[r2SCAN+U] MgMnV(PO4)2F2 in P-1: bulk over shear modulus = 1.77, longitudinal sound speed = 7.47 km/s, transverse sound speed = 4.24 km/s, mean sound speed = 4.71 km/s, Debye temperature = 615 K, minimum lattice thermal conductivity = 1.7 W/(m K)
[r2SCAN] ordered W0.5Mo0.5Rh2 in C2/m (remark: metallic, and in good metals electrons carry most of the heat): bulk over shear modulus = 2.26, longitudinal sound speed = 5.93 km/s, transverse sound speed = 3.13 km/s, mean sound speed = 3.50 km/s, Debye temperature = 430 K, minimum lattice thermal conductivity = 1.2 W/(m K)
[r2SCAN] Pd2Ag in I4/mmm (remark: metallic, and in good metals electrons carry most of the heat): bulk over shear modulus = 2.99, longitudinal sound speed = 4.42 km/s, transverse sound speed = 2.13 km/s, mean sound speed = 2.39 km/s, Debye temperature = 285 K, minimum lattice thermal conductivity = 0.77 W/(m K)
[r2SCAN+rVV10] rock-salt PrBi (remark: metallic, and in good metals electrons carry most of the heat): bulk over shear modulus = 1.68, longitudinal sound speed = 3.46 km/s, transverse sound speed = 1.99 km/s, mean sound speed = 2.21 km/s, Debye temperature = 202 K, minimum lattice thermal conductivity = 0.39 W/(m K)
[r2SCAN+rVV10] La3PtSe2 in Immm (remark: metallic, and in good metals electrons carry most of the heat): bulk over shear modulus = 2.50, longitudinal sound speed = 3.80 km/s, transverse sound speed = 1.94 km/s, mean sound speed = 2.17 km/s, Debye temperature = 212 K, minimum lattice thermal conductivity = 0.46 W/(m K)
[r2SCAN+rVV10] C12H12Cl4Cu2N6 in C2/c: bulk over shear modulus = 1.89, longitudinal sound speed = 3.57 km/s, transverse sound speed = 1.99 km/s, mean sound speed = 2.21 km/s, Debye temperature = 293 K, minimum lattice thermal conductivity = 0.83 W/(m K)
[r2SCAN+rVV10] CoPt3O8 in R-3m: bulk over shear modulus = 1.74, longitudinal sound speed = 4.13 km/s, transverse sound speed = 2.35 km/s, mean sound speed = 2.62 km/s, Debye temperature = 347 K, minimum lattice thermal conductivity = 0.97 W/(m K)
[r2SCAN+rVV10] AgCSO3F3 in R-3: bulk over shear modulus = 2.80, longitudinal sound speed = 2.70 km/s, transverse sound speed = 1.33 km/s, mean sound speed = 1.49 km/s, Debye temperature = 185 K, minimum lattice thermal conductivity = 0.52 W/(m K)
[r2SCAN] YP3O9 in P21/m: bulk over shear modulus = 2.32, longitudinal sound speed = 5.53 km/s, transverse sound speed = 2.89 km/s, mean sound speed = 3.24 km/s, Debye temperature = 395 K, minimum lattice thermal conductivity = 1.1 W/(m K)
[r2SCAN] TiNb4Rh5 in P4/mmm (remark: metallic, and in good metals electrons carry most of the heat): bulk over shear modulus = 2.82, longitudinal sound speed = 5.82 km/s, transverse sound speed = 2.86 km/s, mean sound speed = 3.21 km/s, Debye temperature = 383 K, minimum lattice thermal conductivity = 1.0 W/(m K)
[r2SCAN] Y2Co2In3 in C2/m (remark: metallic, and in good metals electrons carry most of the heat): bulk over shear modulus = 1.95, longitudinal sound speed = 4.17 km/s, transverse sound speed = 2.30 km/s, mean sound speed = 2.56 km/s, Debye temperature = 276 K, minimum lattice thermal conductivity = 0.64 W/(m K)
[r2SCAN] ordered ZnSn0.5Si0.5N2 in I-4: bulk over shear modulus = 1.95, longitudinal sound speed = 7.18 km/s, transverse sound speed = 3.96 km/s, mean sound speed = 4.41 km/s, Debye temperature = 578 K, minimum lattice thermal conductivity = 1.6 W/(m K)
[r2SCAN] Sc2CoAuC in P4/mmm (remark: metallic, and in good metals electrons carry most of the heat): bulk over shear modulus = 1.86, longitudinal sound speed = 5.46 km/s, transverse sound speed = 3.05 km/s, mean sound speed = 3.40 km/s, Debye temperature = 407 K, minimum lattice thermal conductivity = 1.0 W/(m K)
[r2SCAN] LaScPd5Si2 in P4/mmm (remark: metallic, and in good metals electrons carry most of the heat): bulk over shear modulus = 3.12, longitudinal sound speed = 4.77 km/s, transverse sound speed = 2.26 km/s, mean sound speed = 2.54 km/s, Debye temperature = 293 K, minimum lattice thermal conductivity = 0.77 W/(m K)
[r2SCAN+rVV10] BaZnCl4 in Pbcn: bulk over shear modulus = 2.57, longitudinal sound speed = 3.59 km/s, transverse sound speed = 1.82 km/s, mean sound speed = 2.04 km/s, Debye temperature = 200 K, minimum lattice thermal conductivity = 0.44 W/(m K)
[r2SCAN] Cr2Pd9Te in P4/mmm (remark: metallic, and in good metals electrons carry most of the heat): bulk over shear modulus = 3.81, longitudinal sound speed = 4.48 km/s, transverse sound speed = 1.98 km/s, mean sound speed = 2.23 km/s, Debye temperature = 267 K, minimum lattice thermal conductivity = 0.76 W/(m K)
[r2SCAN] MnPd3Ge2 in Pnma (remark: metallic, and in good metals electrons carry most of the heat): bulk over shear modulus = 2.83, longitudinal sound speed = 4.67 km/s, transverse sound speed = 2.29 km/s, mean sound speed = 2.57 km/s, Debye temperature = 310 K, minimum lattice thermal conductivity = 0.84 W/(m K)
[r2SCAN+rVV10] C5H9N2NaO6 in P-1: bulk over shear modulus = 3.61, longitudinal sound speed = 4.23 km/s, transverse sound speed = 1.90 km/s, mean sound speed = 2.15 km/s, Debye temperature = 303 K, minimum lattice thermal conductivity = 1.0 W/(m K)
[r2SCAN] Hf2FePdCu2Al2 in P-4m2 (remark: metallic, and in good metals electrons carry most of the heat): bulk over shear modulus = 2.73, longitudinal sound speed = 4.82 km/s, transverse sound speed = 2.39 km/s, mean sound speed = 2.68 km/s, Debye temperature = 324 K, minimum lattice thermal conductivity = 0.88 W/(m K)
[r2SCAN+U] Sr2MnAlO6 in Fm-3m (remark: metallic, and in good metals electrons carry most of the heat): bulk over shear modulus = 1.62, longitudinal sound speed = 7.84 km/s, transverse sound speed = 4.56 km/s, mean sound speed = 5.06 km/s, Debye temperature = 678 K, minimum lattice thermal conductivity = 1.9 W/(m K)
[r2SCAN+U] Ruddlesden-Popper Sr3Fe2O6 in I4/mmm: bulk over shear modulus = 2.02, longitudinal sound speed = 6.27 km/s, transverse sound speed = 3.42 km/s, mean sound speed = 3.82 km/s, Debye temperature = 474 K, minimum lattice thermal conductivity = 1.3 W/(m K)
[r2SCAN] SrCuScTe2S in Cmcm: bulk over shear modulus = 1.61, longitudinal sound speed = 4.25 km/s, transverse sound speed = 2.48 km/s, mean sound speed = 2.75 km/s, Debye temperature = 280 K, minimum lattice thermal conductivity = 0.60 W/(m K)
[r2SCAN+rVV10] C3H14AgClN6OS3 in P-1: bulk over shear modulus = 2.15, longitudinal sound speed = 3.67 km/s, transverse sound speed = 1.97 km/s, mean sound speed = 2.20 km/s, Debye temperature = 296 K, minimum lattice thermal conductivity = 0.87 W/(m K)
[r2SCAN] La4O4Se2S in Amm2: bulk over shear modulus = 2.29, longitudinal sound speed = 4.71 km/s, transverse sound speed = 2.47 km/s, mean sound speed = 2.77 km/s, Debye temperature = 300 K, minimum lattice thermal conductivity = 0.71 W/(m K)